Calculated properties

At the DFT (PBEsol) level, a substitutional Ge impurity at the Sb site (Ge_Sb) (4-fold site) in calcium iridium nickel antimonide (Ca2IrNi4Sb3) [C222, no. 21] (1 in 9) shows a DOS within ~0.4 eV of EF of 0.840 states/eV per atom.